PET-OMat-S (machine-learned potential) gives CoPt₄Zn (space group P4/mmm, #123) a lowest optical phonon at the zone centre (negative if imaginary) of 56.20 cm⁻¹. PBEsol predicts that Fe₃Ni₅ (space group R3̄m, #166) (-1.6% biaxial strain in the (0001) plane) has a volume of 10.4 Å³ per atom. r²SCAN predicts that Mg₄GaPb (space group Imma, #74) has a density of 4.247 g/cm³, a mean distance to the nearest neighbour of 2.804 Å, a lattice constant a of 9.394 Å, a lattice constant b of 13.24 Å and a lattice constant c of 9.409 Å. MACE-MPA-0 (machine-learned potential) gives Cr₂Pt₉Cu (space group I4/mmm, #139) (I4/mmm order with 67% unlike pairs) a shear modulus (Hill average) of 94.29 GPa, a Young's modulus (Hill average) of 249.7 GPa, a highest zone-centre vibration of the computed cell of 217.2 cm⁻¹, an energy relative to the P4/mmm order of 2.781 meV/atom, a Poisson's ratio (Hill average) of 0.324 and a longitudinal speed of sound in a polycrystal of 4.514 km/s.